Simulation summary

| Formula | Space group | Case | Functional | Remark | Result | measured |
|---|---|---|---|---|---|---|
| Heusler ZrPd₂In | - | - | M06-SX | - | calculated band gap 0.0 eV | band gap = 0 eV (Heusler, a metal, no gap) |
| La2PbI2 | R-3m | - | PET-OMat-S+D3(BJ) (machine-learned potential) | - | volume 39 Å³ per atom | - |
| F (elemental fluorine) | Fmmm, no. 69 | - | rev-vdW-DF2 | - | volume 14 Å³ per atom | - |
| HfV₂N₃ | P2₁/m, no. 11 | - | PBEsol+DMFT | - | largest lasting moment of a d shell in the paramagnet 0.546 μB; largest instantaneous moment of a d shell 1.818 μB; mass enhancement of the quasiparticles 1.606 | - |
| Mn₅Si₃ | P6₃/mcm, no. 193 | - | rev-vdW-DF2 | doubtful: the average over energy may be far from the value at the Fermi level itself, and can even change the other way | density of states within about 0.4 eV of the Fermi level 1.149 states/eV per atom | - |
| In4Al2P5As | P3m1 | +1.6% biaxial strain in the (0001) plane, other dimensions held | PET-OMAD-S (machine-learned potential) | - | energy relative to the unstrained cell 5.958 meV/atom; mean in-plane stress, positive in tension 2.403 GPa | - |
| HgWO₄ (mercury(II) tungstate) | I4₁/a, no. 88 | - | HSE06 hybrid DFT | - | density 9.367 g/cm³; mean distance to the nearest neighbour 1.897 Å; lattice constant a 5.310 Å; lattice constant c 11.28 Å; mean distance from the Hg site to its 8 nearest neighbours 2.479 Å | HgWO4 (monoclinic, C2/c): density = 9.212 g/cm³ |
| ordered Hf₀.₅Zr₀.₅Ga | C2, no. 5 | - | GGA-PBEsol | - | volume 18 Å³ per atom | - |
| Ba₃Al₂GeSi | C2/c, no. 15 | - | r2SCAN meta-GGA | - | density 4.227 g/cm³; mean distance to the nearest neighbour 2.973 Å; lattice constant a 6.725 Å; lattice constant b 19.99 Å; lattice constant c 6.725 Å; β of the conventional cell 99.98 ° | - |
| BaAl₂O₄ (barium monoaluminate) | P6₃22, no. 182 | - | HSE06 hybrid DFT | - | calculated smallest direct gap 5.771 eV | BaAl2O4 (P63): band gap = 5.8 eV (approximate) |
| ordered LaIn₀.₂₅Ga₀.₇₅O₃ | P1̄, no. 2 | - | GGA-PBEsol | without LO-TO splitting | highest zone-center phonon frequency 665 cm⁻¹ | - |
| CoNiPt₆ | I4/mmm, no. 139 | - | PBEsol+DMFT | - | largest lasting moment of a d shell in the paramagnet 1.725 μB; largest instantaneous moment of a d shell 1.988 μB; mass enhancement of the quasiparticles 2.354 | - |